Simulation summary

Task: estimate the RPBE result for the (001) surface of Ti3Ru2Pd2 (space group I4/mmm).
Answer: RPBE adsorption energy of H -0.02 eV, *CO adsorption energy ΔE from RPBE -0.74 eV and E_ads(H) − E_ads(CO) (RPBE) 0.72 eV

Q: What does RPBE give for the (001) surface of V5Si6As4 (space group Cmm2) (slab: large)?
A: The RPBE adsorption energy of H is -0.19 eV, the RPBE adsorption energy of S is -1.16 eV and the RPBE adsorption energy of H relative to that of S is 0.97 eV.

Task: estimate the RPBE result for a (11-21)-oriented surface of CuTiGe (space group #189).
Answer: RPBE adsorption energy of H -0.79 eV, RPBE adsorption energy of N -1.76 eV and RPBE adsorption energy of H relative to that of N 0.97 eV

Q: What does RPBE give for a (001)-oriented surface of Mo3N5 (space group #63)?
A: The RPBE adsorption energy of H is -0.37 eV, the *OH adsorption energy ΔE from RPBE is -0.07 eV and the E_ads(H) − E_ads(OH) (RPBE) is -0.31 eV.